TaCaBa2O6 (C2/m, monoclinic), (0 1 0) surface, slab thickness = 8.9 Å / HSE06 / calculated band gap 0.00 eV
Ba2MgB2S6 (C2/m), neutral B vacancy, 33-atom cell / r2SCANh / calculated widest gap near the Fermi level 1.828 eV / calculated gap between filled and empty levels 0.933 eV / net spin moment of the cell 1 μB / largest spin moment on one atom 0.216 μB